Calculated properties

B₆Hf₂Ta (space group P6/mmm) | r²SCAN | states at the Fermi level per eV per atom of its element (Hf 5d): 0.33 | states at the Fermi level per eV per atom of its element (Ta 5d): 0.53 | states at the Fermi level per eV per atom of its element (B 2p): 0.076
GaInSn₆ (space group P4/mmm) | r²SCAN | states at the Fermi level per eV per atom of its element (In 5s): 0.17 | states at the Fermi level per eV per atom of its element (In 5p): 0.24 | states at the Fermi level per eV per atom of its element (Ga 4s): 0.11 | states at the Fermi level per eV per atom of its element (Ga 4p): 0.28 | states at the Fermi level per eV per atom of its element (Sn 5s): 0.087 | states at the Fermi level per eV per atom of its element (Sn 5p): 0.42
AlAu₂Sc₂ (space group P4/mbm) | r²SCAN | states at the Fermi level per eV per atom of its element (Sc 3d): 0.90 | states at the Fermi level per eV per atom of its element (Au 5d): 0.074 | states at the Fermi level per eV per atom of its element (Al 3p): 0.42
Y2PtAl3 (space group R-3m) | r²SCAN | states at the Fermi level per eV per atom of its element (Y 4d): 0.82 | states at the Fermi level per eV per atom of its element (Pt 5d): 0.26 | states at the Fermi level per eV per atom of its element (Al 3p): 0.27
AgLa₂Ni₃Si₄ (space group P-4m2) | r²SCAN | states at the Fermi level per eV per atom of its element (La 5d): 0.57 | states at the Fermi level per eV per atom of its element (La 4f): 0.076 | states at the Fermi level per eV per atom of its element (Ni 3d): 0.47 | states at the Fermi level per eV per atom of its element (Ag 4d): 0.098 | states at the Fermi level per eV per atom of its element (Si 3p): 0.34
Cr₂Te₄Zn (space group Fd-3m) | r2SCAN+rVV10 | states at the Fermi level per eV per atom of its element (Zn 3d): 0.001 | states at the Fermi level per eV per atom of its element (Cr 3d): 0.006 | states at the Fermi level per eV per atom of its element (Te 5s): 0.00 | states at the Fermi level per eV per atom of its element (Te 5p): 0.035
MoNb₂W₃ (space group Imma) | r²SCAN | states at the Fermi level per eV per atom of its element (Nb 4d): 0.33 | states at the Fermi level per eV per atom of its element (W 5d): 0.38 | states at the Fermi level per eV per atom of its element (Mo 4d): 0.33
Al₆Hf₂Si (space group C2/m) | r²SCAN | states at the Fermi level per eV per atom of its element (Hf 5d): 0.69 | states at the Fermi level per eV per atom of its element (Al 3p): 0.23 | states at the Fermi level per eV per atom of its element (Si 3p): 0.14
CaNi₅Sn₃ (space group Cmcm) | r²SCAN | states at the Fermi level per eV per atom of its element (Ca 3d): 0.28 | states at the Fermi level per eV per atom of its element (Ni 3d): 0.64 | states at the Fermi level per eV per atom of its element (Sn 5s): 0.051 | states at the Fermi level per eV per atom of its element (Sn 5p): 0.42
Au₃C₃Sc₄Y₂ (space group C2/c) | r²SCAN | states at the Fermi level per eV per atom of its element (Y 4d): 0.78 | states at the Fermi level per eV per atom of its element (Sc 3d): 0.74 | states at the Fermi level per eV per atom of its element (Au 5d): 0.061 | states at the Fermi level per eV per atom of its element (C 2p): 0.13
HfV4B2 (space group Cmmm) | r²SCAN | states at the Fermi level per eV per atom of its element (Hf 5d): 0.24 | states at the Fermi level per eV per atom of its element (V 3d): 0.71 | states at the Fermi level per eV per atom of its element (B 2p): 0.078
Au₂LaNi₃ (space group P6/mmm) | r²SCAN | states at the Fermi level per eV per atom of its element (La 5d): 0.32 | states at the Fermi level per eV per atom of its element (La 4f): 0.033 | states at the Fermi level per eV per atom of its element (Ni 3d): 1.03 | states at the Fermi level per eV per atom of its element (Au 5d): 0.11